Simulation summary

non-crystalline SiAlZrSrON (17.2 at.% Si, 9.4 at.% Al, 9.4 at.% Zr, 4.9 at.% Sr, 33.1 at.% O and 26 at.% N) / DFT-r2SCAN (remark: a learned potential made the glass) / zero-frequency dielectric constant 11.9
non-crystalline aluminum hafnium tantalum niobium oxide (Hf/(Al+Hf+Ta+Nb) = 0.26, Ta/(Al+Hf+Ta+Nb) = 0.24, Nb/(Al+Hf+Ta+Nb) = 0.23) / DFT-r2SCAN (remark: a learned potential made the glass) / zero-frequency dielectric constant 14.7
non-crystalline hafnium aluminum magnesium oxide (Al/(Hf+Al+Mg) = 0.15, Mg/(Hf+Al+Mg) = 0.08) / DFT-r2SCAN (remark: a learned potential made the glass) / zero-frequency dielectric constant 17.6
non-crystalline zirconium tantalum niobium oxide (Ta/(Zr+Ta+Nb) = 0.32, Nb/(Zr+Ta+Nb) = 0.15) / DFT-r2SCAN (remark: a learned potential made the glass) / zero-frequency dielectric constant 22.6
non-crystalline hafnium aluminum lanthanum oxide (Al/(Hf+Al+La) = 0.33, La/(Hf+Al+La) = 0.28) / DFT-r2SCAN (remark: a learned potential made the glass) / zero-frequency dielectric constant 17.1
non-crystalline SiAlON (32.9 at.% Si, 9.3 at.% Al, 13.9 at.% O and 43.9 at.% N) / DFT-r2SCAN (remark: a learned potential made the glass) / zero-frequency dielectric constant 8.24
amorphous Sn33Zn30Al23Ga14 oxide / DFT-r2SCAN (remark: a learned potential made the glass) / zero-frequency dielectric constant 11.6
non-crystalline tin zinc tungsten oxide (Zn/(Sn+Zn+W) = 0.35, W/(Sn+Zn+W) = 0.19) / DFT-r2SCAN (remark: a learned potential made the glass) / zero-frequency dielectric constant 14.6
non-crystalline silicon boron oxide (B/(Si+B) = 0.31) / DFT-r2SCAN (remark: a learned potential made the glass) / zero-frequency dielectric constant 3.66
amorphous Ge25Sb20As18S37 / DFT-r2SCAN (remark: a learned potential made the glass) / zero-frequency dielectric constant 17.7
non-crystalline Si₀.₇₇₉N₀.₂₂₁:H (14 at.% H, density 2.244 g/cm³) / DFT-r2SCAN (remark: a learned potential made the glass) / zero-frequency dielectric constant 13.5
non-crystalline SiN (atomic ratio Si:N = 45:55, density 2.624 g/cm³) / DFT-r2SCAN (remark: a learned potential made the glass) / zero-frequency dielectric constant 8.12
amorphous Si35Hf34La31 oxynitride with 29% N / DFT-r2SCAN (remark: a learned potential made the glass) / zero-frequency dielectric constant 18.0
non-crystalline lanthanum yttrium silicon hafnium oxide (Y/(La+Y+Si+Hf) = 0.28, Si/(La+Y+Si+Hf) = 0.17, Hf/(La+Y+Si+Hf) = 0.14) / DFT-r2SCAN (remark: a learned potential made the glass) / zero-frequency dielectric constant 19.0
amorphous Al65Zr28Sc7 oxide / DFT-r2SCAN (remark: a learned potential made the glass) / zero-frequency dielectric constant 13.4
non-crystalline Ge–As–P–Se (16 at.% Ge, 18 at.% As, 7 at.% P and 59 at.% Se) / DFT-r2SCAN (remark: a learned potential made the glass) / zero-frequency dielectric constant 9.45
non-crystalline Ge–Te–Se (33 at.% Ge, 50 at.% Te and 17 at.% Se) / DFT-r2SCAN (remark: a learned potential made the glass) / zero-frequency dielectric constant 19.8
non-crystalline AlZrON (26.8 at.% Al, 15.7 at.% Zr, 29.3 at.% O and 28.2 at.% N) / DFT-r2SCAN (remark: a learned potential made the glass) / zero-frequency dielectric constant 16.0
non-crystalline gallium tin zinc oxide (Sn/(Ga+Sn+Zn) = 0.29, Zn/(Ga+Sn+Zn) = 0.21) / DFT-r2SCAN (remark: a learned potential made the glass) / zero-frequency dielectric constant 13.3
amorphous Hf59Zr29Ta7Si5 oxide / DFT-r2SCAN (remark: a learned potential made the glass) / zero-frequency dielectric constant 18.9
amorphous Hf17Te83 oxide / DFT-r2SCAN (remark: a learned potential made the glass) / zero-frequency dielectric constant 21.1
non-crystalline hafnium aluminum silicon oxide (Al/(Hf+Al+Si) = 0.33, Si/(Hf+Al+Si) = 0.31) / DFT-r2SCAN (remark: a learned potential made the glass) / zero-frequency dielectric constant 9.60
non-crystalline hafnium yttrium titanium oxide (Y/(Hf+Y+Ti) = 0.19, Ti/(Hf+Y+Ti) = 0.08) / DFT-r2SCAN (remark: a learned potential made the glass) / zero-frequency dielectric constant 20.1
non-crystalline titanium hafnium lanthanum oxide (Hf/(Ti+Hf+La) = 0.2, La/(Ti+Hf+La) = 0.17) / DFT-r2SCAN (remark: a learned potential made the glass) / zero-frequency dielectric constant 25.6